First-principles data

According to DFT (PBE), tetragonal RuNi (space group P4/nmm, No. 129) has a lattice constant a of 2.636 Å, a lattice constant c of 7.161 Å, a density of 10.66 g/cm³ and a mean distance to the nearest neighbour of 2.551 Å.
When YTaO4 (phase not stated) is measured, the density is 7.5 g/cm³ (Nb-activated phosphor). At the DFT (PBEsol) level, tetragonal YTaO₄ (space group I-4m2, No. 119) shows a lattice constant a of 3.987 Å, a lattice constant c of 11.01 Å, a density of 6.333 g/cm³ and a mean distance to the nearest neighbour of 2.011 Å.
According to r2SCAN meta-GGA, tetragonal BaSr₂Nb₃O₉ (space group P4/mmm, No. 123) (biaxially strained by +2.4% in the (110) plane) has a lattice constant a of 4.063 Å, a lattice constant c of 12.51 Å, a density of 5.920 g/cm³, a mean distance to the nearest neighbour of 2.197 Å, a shortest distance from Ba to its first shell of neighbours of 2.810 Å and a longest distance from Ba to its first shell of neighbours of 2.961 Å.
At the DFT (PBEsol) level, orthorhombic W₃MoO₁₂ (space group Pmm2, No. 25) (ε_[010] = -1.5%, uniaxial) shows a lattice constant a of 5.343 Å, a lattice constant b of 10.44 Å, a lattice constant c of 3.969 Å, a density of 6.293 g/cm³, a mean distance to the nearest neighbour of 1.814 Å and a shortest distance from O to its first shell of neighbours of 1.713 Å.
According to DFT (PBEsol), triclinic Hf₃ZrO₈ (space group P1, No. 1) (biaxially strained by +0.5% in the (001) plane) has a lattice constant a of 5.037 Å, a lattice constant b of 5.059 Å, a lattice constant c of 5.199 Å, a density of 9.457 g/cm³, a mean distance to the nearest neighbour of 2.062 Å and a shortest distance from Hf to its first shell of neighbours of 2.029 Å.
According to DFT (PBEsol), rhombohedral Mg₅Zn₂O₇ (space group R-3m, No. 166) has a lattice constant a of 2.994 Å, a lattice constant c of 51.15 Å, a density of 4.571 g/cm³ and a mean distance to the nearest neighbour of 2.106 Å.
According to DFT (PBEsol), TaNbMo3 (space group Cm) has a lattice constant a of 10.06 Å, a lattice constant b of 3.176 Å, a lattice constant c of 7.097 Å, a density of 11.56 g/cm³, a mean distance to the nearest neighbour of 2.734 Å and a β of the conventional cell of 134.7 °.
According to rev-vdW-DF2, hexagonal FeTaS₄ (space group P-6m2, No. 187) (biaxially strained by +3% in the (0001) plane) has a lattice constant a of 3.344 Å, a lattice constant c of 11.46 Å, a density of 5.461 g/cm³, a mean distance to the nearest neighbour of 2.398 Å, a shortest distance from Ta to its first shell of neighbours of 2.482 Å and a longest distance from Ta to its first shell of neighbours of 2.482 Å.
At the DFT-LDA level, rhombohedral InGaAsSb (space group R3m, No. 160) (biaxially strained by +3% in the (0001) plane) shows a lattice constant a of 4.397 Å, a lattice constant c of 20.78 Å, a density of 5.460 g/cm³, a mean distance to the nearest neighbour of 2.617 Å, a shortest distance from As to its first shell of neighbours of 2.613 Å and a longest distance from As to its first shell of neighbours of 2.618 Å.
At the DFT (PBEsol) level, rhombohedral Ga₇P₃Sb₄ (space group R3m, No. 160) shows a lattice constant a of 4.124 Å, a lattice constant c of 70.80 Å, a density of 5.103 g/cm³ and a mean distance to the nearest neighbour of 2.468 Å.
At the DFT (PBE) level, cubic ScAl₃N₄ (space group Pm-3m, No. 221) (at a pressure of 4 GPa) shows a lattice constant a of 4.192 Å, a density of 4.100 g/cm³, a mean distance to the nearest neighbour of 2.096 Å, a shortest distance from Sc to its first shell of neighbours of 2.096 Å, a longest distance from Sc to its first shell of neighbours of 2.096 Å and a change in volume of -1.677 %.
At the PBE+U level, Ti2V4O9 (space group P-3c1) shows a lattice constant a of 5.140 Å and a lattice constant c of 14.23 Å.
At the PBE+U level, orthorhombic CsFeRhF₆ (space group Imma, No. 74) shows a lattice constant a of 7.485 Å, a lattice constant b of 7.485 Å and a lattice constant c of 10.83 Å.
According to r2SCAN meta-GGA, monoclinic RuCo₃NiSi₁₀ (space group Cm, No. 8) (ε_[010] = -1%, uniaxial) has a lattice constant a of 12.64 Å, a lattice constant b of 3.729 Å, a lattice constant c of 9.381 Å, a density of 5.258 g/cm³, a mean distance to the nearest neighbour of 2.302 Å and a shortest distance from Ru to its first shell of neighbours of 2.411 Å.
According to DFT (PBEsol), monoclinic GaAl₃AsSb₃ (space group Cm, No. 8) (biaxially strained by -1% in the (100) plane) has a lattice constant a of 14.22 Å, a lattice constant b of 4.230 Å, a lattice constant c of 7.318 Å, a density of 4.527 g/cm³, a mean distance to the nearest neighbour of 2.554 Å and a shortest distance from Al to its first shell of neighbours of 2.472 Å.
At the DFT (PBE) level, InGaN2 (space group P3m1) (-2.4% uniaxial strain along [1-100]) shows a lattice constant a of 3.345 Å, a lattice constant c of 11.17 Å, a density of 6.418 g/cm³, a mean distance to the nearest neighbour of 2.027 Å, a shortest distance from Ga to its first shell of neighbours of 1.945 Å and a longest distance from Ga to its first shell of neighbours of 2.048 Å.